DFT results

crystal  symmetry  system  theory  result
Bi2Sb2S3Te3  Cm  2D sheet, 2 ML  PBE+D3(BJ)  average nearest-neighbor distance 2.771 Å; vertical distance between the top and bottom atoms 17.42 Å; mean interlayer d-spacing 9.874 Å
Ni2FeBe  P4/mmm  (110) surface plane, 7.2 Å slab  PBE  average nearest-neighbor distance 2.290 Å; extent of the slab's atomic coordinates along the surface normal 5.345 Å; closest atom–atom distance 2.204 Å